| Crystal | System | Method | Remark | ⁶⁹Ga isotropic hyperfine coupling [MHz] | Anisotropic part (A∥ − a_iso)/2 of the ⁶⁹Ga hyperfine interaction [MHz] |
|---|---|---|---|---|---|
| wurtzite gallium(III) nitride | Sc_{Ga}–As_{N} complex, charge +2, spin 1, about Cs symmetry, nucleus: Ga with 4 N at 1.92 to 1.97 Å, 5.01 Å from the atom with the most spin, mean of 2 alike | PBEsol on HSE06 geometries | rough, as it's sensitive to the k-mesh; the isotropic part lacks core polarization | -4.77 | 2.46 |
| monoclinic gallia | V_{Ga}–Ca_{Ga} complex, charge -1, spin 1/2, on the Ga site with 4 O at a mean 1.84 Å and the Ga site with 6 O at a mean 2.00 Å, about C1 symmetry, nucleus: Ga with 4 O at 1.83 to 1.85 Å, 3.96 Å from the atom with the most spin | PBEsol on HSE06 geometries | the isotropic part lacks core polarization | 8.17 | 1.32 |